DFT results

Formula, Symmetry, System, Functional, Remark, Result
IrTa, Pmma, "Mg at the Ir position (site 1 of 2), on 1 of 12 sublattice sites", PET-OMat-S (machine-learned potential), -, ΔE_sub 2.14 eV
GePtZr2, -, "thin (010)-oriented layer, slab thickness of about 8 Å, indexed in the ordered cell, Pt atoms nearest the surface replaced with Pd", HSE06, -, density of states N(E) averaged over approximately E_F ± 0.2 eV 0.495 states/eV per atom
AlN6Sc5, Cmmm, -, PBEsol, -, atomic volume 10.7 Å3/atom
C4Nb3Ti5, Cm, "neutral Ti-site vacancy (site 1 of 4), 24-atom cell, chemical potentials of the pure elements", WC, doubtful: it includes the strain energy of another functional's geometry, defect formation enthalpy ΔH_f 4.77 eV
C3GeSi4, Amm2, "P at the Ge position, on 1 of 4 sublattice sites", r2SCAN, -, a 3.249 Å; b lattice parameter 6.609 Å; lattice parameter c 9.304 Å; average distance from the impurity site to the 4 nearest atoms 2.160 Å; volumetric strain based on volume per atom -0.905 %
Bi2UY, P4/mmm, -, PET-OMat-S (machine-learned potential), -, atomic volume 32.3 Å3/atom
AsSn3Te2, P-1, -, SOGGA, -, density of states N(E) averaged over approximately E_F ± 0.4 eV 0.446 states/eV per atom
ordered Ga0.5Al0.5P, R-3m, "(11-20) face, 9.6 Å thin film", TASK, -, conduction band minimum below the vacuum level 3.97 eV